We ran HISS + one-dimensional multiphonon theory with HSE06 coupling on a Ga self-interstitial in indium gallium zinc oxide [P2/m] (cation-ordered structure, total magnetic moment 0 μB for q = +3 and 1 μB for q = +2, metastable configuration at q = +3) (remark: the same atoms are lower as another defect; one charge is never the lowest (negative U); from an extrapolated curve; near or past the s-wave limit, so it only shows fast capture; such values missed their lab check badly, and real capture can be far faster) and found that its direct multiphonon capture cross-section at 300 K (electron capture at charge +3) is 4.7e-12 cm².

We ran harmonic transition-state theory on RPBE//rev-vdW-DF2 on the elementary step Mo(PF₂)(PF₃)₂* + * → Mo(PF₃)₂* + PF₂* on Mo(110) and found that its log10 of the forward rate constant in s⁻¹ (200 °C) is 8.1, its log10 of the forward rate constant in s⁻¹ (300 °C) is 8.9, its log10 of the forward rate constant in s⁻¹ (400 °C) is 9.5 and its log10 of the backward rate constant in s⁻¹ (300 °C, per site at unit coverages) is -0.6.

We ran r2SCAN on Fe replacing Ga in GaAl₇N₈ [Cm] (atomically ordered alloy) and found that its local moment on the Fe atom (charge 0, in its PAW sphere) is 3.89 μB and its local moment on the Fe atom (charge -1, in its PAW sphere) is 3.42 μB.

When the etch step *Hf + *OH + HF(g) → *Hf-F + H2O(g) (HF turning OH into H2O) on OH-terminated a-HfO₂, 6.7 OH/nm² (1.19 nm^2 surface supercell) is calculated with rev-vdW-DF2//r2SCAN+rVV10 (remark: not checked against measurements; a better way to the gas may need less; one patch of a glass that a learned potential made; other bonds change too), the desorption energy of the gaseous product is 0.83 eV.

We ran ωB97M-V//ωB97X-D3(BJ) on the vapor-phase conversion of Rh(CH₂CHCH₂)(CO)₂ into RhH(CH₂CHCH₂)I(CO)₂ via HI oxidative addition (remark: this method missed its lab check on transition metals' reaction enthalpies; the path may end in a higher isomer of the product) and found that its reaction enthalpy at 298 K is -63.6 kJ/mol, its Gibbs energy of reaction at 100 °C and 1 bar is -4.4 kJ/mol, its Gibbs energy of reaction at 200 °C and 1 bar is 11.7 kJ/mol, its Gibbs energy of reaction at 300 °C and 1 bar is 27.7 kJ/mol and its Gibbs energy of reaction at 400 °C and 1 bar is 43.7 kJ/mol.

We ran ωB97M-V//ωB97X-D3(BJ) on the fragmentation of an isolated Ru(CO)₃(OH₂) molecule into Ru(CO)₃⁻ and H₂O upon electron attachment (remark: not checked against measurements) and found that its thermochemical threshold energy at 0 K is -0.67 eV.

When Heusler ScNi₂In is calculated with r2SCAN (remark: not checked against measurements), the share of the Fermi surface area (open sheets) is 97 % and the share of the Fermi surface area (closed hole pockets) is 3 %.

When the reaction HCN* → CN* + H* on Co/Si-terminated CoSi(100) is calculated with rev-vdW-DF2 (remark: not checked against measurements), the reaction energy (each species adsorbed separately) is 0.12 eV.

We ran TASK on a missing O atom near the interface of noncrystalline Al₂O₃ with the β-Ga₂O₃(2̄01) surface (0.8 Å into the β-Ga2O3 from interface 2, at a site bonded to 3 Ga) (remark: one site in one model; includes a wider rearrangement of the stack; the same calculation in HSE06 missed its lab check) and found that its transition level above valence band of β-Ga2O3 (+2/0) is 2.37 eV.

We ran r2SCAN+rVV10 on a short-circuited Pt(111)/Hf₀.₅Zr₀.₅O₂(001)/Pt(111) capacitor with a polar Pca2_1 film (8 cation planes thick, ordered alloy, fcc Pt strained to fit the film, abrupt single-domain model, polarization counted from cubic fluorite, polarized from bottom to top, with one O moved from the film's outermost layer into the electrode at the top interface, one per 53 Å², neutral cell) (remark: not checked against measurements; the electrode is strained by up to 5.7%) and found that its distance from the emptied site to the nearest Zr (after relaxation) is 2.00 Å, its distance from the emptied site to the nearest Pt (after relaxation) is 1.83 Å, its distance from the emptied site to the nearest O (after relaxation) is 2.47 Å, its distance from the emptied site to the nearest Hf (after relaxation) is 2.11 Å and its distance from the moved O to the nearest Pt (after relaxation) is 1.95 Å.

When an O atom (bonded to 1 In, 1 Ga and 2 Zn; 3.21 Å from the defect) at interstitial H (charge +1; as a hydroxyl; nearest metals Zn at 2.4 Å, In at 2.4 Å, Zn at 2.5 Å, Zn at 2.7 Å and Zn at 2.7 Å) in a-In–Ga–Zn–O with cation ratio In:Ga:Zn = 1:3:2 is calculated with LAK on r2SCAN geometries (remark: such values missed their lab check; a learned potential made the glass), the quadrupole coupling C_Q of ¹⁷O is -2.65 MHz.

We ran DD-PBE0 on HSE06 geometries on an interstitial Fe atom in β-trisilicon tetranitride (charge +2, spin 2, about Ci symmetry, nucleus: Si with 4 N at 1.70 to 1.77 Å, 2.83 Å from the atom with the most spin, mean of 2 alike, the higher in isotropic coupling's size of 2 such) (remark: the isotropic part lacks core polarization) and found that its isotropic ²⁹Si hyperfine coupling a is -0.22 MHz and its axial ²⁹Si hyperfine coupling b (A∥ = a + 2b) is -0.63 MHz.

We ran transition-state theory on r2SCAN+rVV10 on (cyclopentadienyl)trimethoxohafnium adsorbed on a full inhibitor layer of acetic acid (bound by AcOH → C2H3O2* + ½ H2; 7.4 per nm²) on clean W(110) surface (simulation cell cross-section 1.48 nm²) (remark: not checked against measurements; with estimated vibrations) and found that its log10 of the rate constant of molecular desorption in s⁻¹ (150 °C) is 12.7.

We ran scalar-relativistic ωB97M-V on an isolated pair of neutral Na and Kr atoms (lowest electronic state found, classical scattering by the repulsive part of the potential, by centre-of-mass energy) (remark: not checked against measurements) and found that its momentum-transfer cross section (at 100 eV) is 3.34 Å², its momentum-transfer cross section (at 300 eV) is 1.85 Å², its momentum-transfer cross section (at 1000 eV) is 0.906 Å² and its momentum-transfer cross section (at 3000 eV) is 0.408 Å².

We ran r2SCAN ΔSCF on r2SCAN+rVV10 geometries on an F atom (in C4F5; bonded to C, and to Ru of the surface) of reacted hexafluorobutadiene (split into F (on Ru) and C4F5 (on O and Ru)) on Ru(0001)-(2×2) with 0.25 ML of O in hcp sites (adsorption density 0.99 nm⁻²) (remark: its lab check passed, but had no case like this; other products may be lower) and found that its core-level F 1s binding energy (from the Fermi level, calibrated to one measured line) is 685.38 eV.

We ran ωB97M-V/C-PCM//B3LYP-D4 on Si–N bond cleavage by F⁻ in the silicon nitride cluster model Si(NH₂)F₂-NHSiH₃ in aqueous solution (with 3 extra explicit water molecules and 1 M etchant, via an associative route) (remark: this method missed its lab check) and found that its Gibbs energy of the reactant complex relative to the separated reactants (25 °C) is 27.9 kJ/mol, its Gibbs energy of the first transition state relative to the separated reactants (Si-O forms, 25 °C) is 48.9 kJ/mol, its Gibbs energy of the first intermediate relative to the separated reactants (adduct, 25 °C) is 24.0 kJ/mol, its Gibbs energy of the second transition state relative to the separated reactants (2 H transfers, 25 °C) is 48.7 kJ/mol, its Gibbs energy of the second intermediate relative to the separated reactants (adduct, 25 °C) is 18.5 kJ/mol and its Gibbs energy of the third transition state relative to the separated reactants (2 H transfers, 25 °C) is 20.2 kJ/mol.